Formula & Case & Method & Remark & Result \\
\hline
the reaction SiCl2* → SiCl* + Cl* on Si-terminated Mo5Si3(110) & - & optB88-vdW//rev-vdW-DF2 & the same calculation in rev-vdW-DF2 missed its lab check & activation energy (Ea) relative to the adsorbed reactant state 0.80 eV; transition-state energy referenced to the vapor-phase reactant -1.75 eV \\
initially bare bixbyite Y₂O₃(111) after replacing 3.1 O per nm² with S & reaction O(surface) + 1/2 S2(g) → S(surface) + 1/2 O2(g), cell area 1.94 nm² & RPBE//r²SCAN+rVV10 & not checked against measurements & mean reaction energy between zero coverage and this coverage 1.67 eV \\
otherwise clean Si(001)-2×1, with its top layer of Ge & band of the antisymmetric Ge-Si stretch of SiH bonded to two Ge and Si (mixed with the motion of the slab's own bonds; one mode per cell) at the reacting site after the step SiH2* → SiH* + H* (bridging neighbouring atoms of two dimers in one row (Ge and Ge)), 2.4 nm² cell & PBEsol & not checked against measurements; the product may have lower forms & infrared band strength per cell for out-of-plane polarisation 0.0 km/mol \\
cubic GaP & Pᵢ center, overall spin moment 0 μB when the defect charge is +1, 1 μB when it is 0, metastable arrangement when it is 0 & HISS & other motions may carry the capture; the carrier changes its orbital on the way; such barriers missed their lab check, and real ones can be far lower & Marcus barrier for conduction-band electron capture by the +1 charge state 0.02 eV \\